Simulation summary

According to r²SCAN, hexagonal CaPd2Zn9 (space group P6/mmm) has a unscreened plasma energy of free electrons of 5.40 eV, a least unscreened plasma energy over polarisations of 5.30 eV, a lowest plasmon of 11.79 eV, a plasmonic quality −ε1/ε2 at 633 nm of 0.83, a sunlight absorbed by an opaque piece of 29 % and a daylight through a 10 nm film of 25 %. At the r2SCAN shifted to the HSE06 gap level, trigonal Y3Ga5ZrO14 (space group P321) shows a refractive index at long wavelengths of 1.89, an electronic permittivity of 3.57, a refractive index at 589 nm of 1.92, a birefringence at long wavelengths of 0.050, a birefringence at 589 nm of 0.053 and a Abbe number of 46. According to r2SCAN+U shifted to the HSE06 gap, Sr3Mn2O8 (space group R-3m) has a refractive index at 589 nm (across c) of 2.06 and a refractive index at 589 nm (along c) of 2.09. According to r²SCAN, orthorhombic LaSc2Zr (space group Pmmm) has a calculated band gap of 0.00 eV. At the r²SCAN level, monoclinic LaIrAl11 (space group C2/m) shows an interband ε2 (3 eV) of 16 and an interband ε2 (5 eV) of 6.3. According to r2SCAN+rVV10, orthorhombic Ag3SbF8 (space group C222) has an energy above hull of 129 meV/atom, a cohesive energy of 3.38 eV/atom, a density of 5.00 g/cm³ and a formation energy with spin-orbit coupling of -1.754 eV/atom. At the r²SCAN level, K2Ca(SO4)2·H2O (space group P21/m) shows a quadrupole coupling size (Ca) of 1.48 MHz, a highest NQR line (Ca) of 0.297 MHz, a field gradient Vzz (H) of 3.45 ×10²¹ V/m², a field gradient's asymmetry (H) of 0.11, a quadrupole coupling size (H) of 0.238 MHz and a highest NQR line (H) of 0.185 MHz. According to r2SCAN+rVV10, CdI2-type SnSe2 has an electron density of states mass of 1.3 m_e, an effective density of conduction states at 300 K of 3.6e+19 per cm³, a distance to the next conduction band of 3.47 eV, a hole mass of 0.88 m_e, a hole density of states mass of 4.9 m_e and an effective density of valence states at 300 K of 2.7e+20 per cm³. According to r2SCAN+U, orthorhombic Sr2CrO4Cl (space group Pbcm) has an electron mass (along c) of 2.8 m_e and an electron mass (along b) of 3.6 m_e. According to r²SCAN, orthorhombic Fe5Cu (space group Cmmm) has a magnetisation of 2.22 T and a spin polarisation at Fermi level of -67 %. According to r2SCAN shifted to the HSE06 gap, tetragonal Sr2AcAlO5 (space group I4/mcm) has a refractive index at 589 nm (across c) of 1.90 and a refractive index at 589 nm (along c) of 1.91. According to r2SCAN+U, rhombohedral Ni2GaGeO6 (space group R3) has a net moment of 0.30 μB/atom. According to r²SCAN, Sr4RhCu3 (space group Pmm2) has a wavelength (dip in reflectance) of 420 nm and a reflectance (dip in reflectance) of 44 %. At the r²SCAN level, monoclinic CaAg2Ga3 (space group C2/m) shows a plasma frequency of 4.58 eV, a rms Fermi velocity of 6.81 ×10⁵ m/s, a resistivity times mean free path of 17.0 ×10⁻¹⁶ Ω m², a lowest plasma frequency of 3.84 eV, a highest plasma frequency of 5.49 eV and a resistivity times mean free path along best axis of 12.5 ×10⁻¹⁶ Ω m². At the r2SCAN+rVV10 level, rhombohedral PaHSeBr (space group R3m) shows a plasma frequency of 0.69 eV, a rms Fermi velocity of 0.97 ×10⁵ m/s, a resistivity times mean free path of 124 ×10⁻¹⁶ Ω m², a lowest plasma frequency of 0.33 eV, a highest plasma frequency of 0.81 eV and a resistivity times mean free path along best axis of 99.2 ×10⁻¹⁶ Ω m². According to HSE, monoclinic BaAgAuGeS4 (space group C2) has a calculated band gap of 1.50 eV. At the r²SCAN level, monoclinic Mn2As (space group Pm) shows a states at the Fermi level of 0.49 per eV per atom. At the r²SCAN level, Ca2AuO2Cl (space group R-3m) shows an electron mass (in the ab plane) of 0.44 m_e and an electron mass (along c) of 15 m_e. At the r²SCAN level, rhombohedral Yb2Au3Sn2 (space group R-3m) shows an electrons per atom (filled shells, Sn 5s) of 1.3, a band centre from the Fermi level (filled shells, Sn 5s) of -7.66 eV, an electrons per atom (filled shells, Sn 5p) of 2.9 and a band centre from the Fermi level (filled shells, Sn 5p) of -3.05 eV. According to r²SCAN, monoclinic HfPd2Zn2 (space group C2/c) has a quadrupole coupling size (Pd) of 58.5 MHz, a highest NQR line (Pd) of 16.3 MHz, a field gradient Vzz (Zn) of -1.05 ×10²¹ V/m², a field gradient's asymmetry (Zn) of 0.63, a quadrupole coupling size (Zn) of 3.11 MHz and a highest NQR line (Zn) of 0.874 MHz. At the r2SCAN+rVV10 level, C12H8N2O4S2 (space group C2/c) shows a volume of 10.9 Å³/atom. According to r²SCAN, SrAuIn3 (space group I4mm) has a width of hyperbolic range of 0.00 eV and a mean interband ε2 from 800 to 2500 nm of 21. At the r²SCAN level, orthorhombic Ti3CSb (space group Cmcm) shows a bulk modulus of 144 GPa. According to r²SCAN, monoclinic Zr2CoGa2 (space group C2/m) has a calculated band gap of 0.00 eV.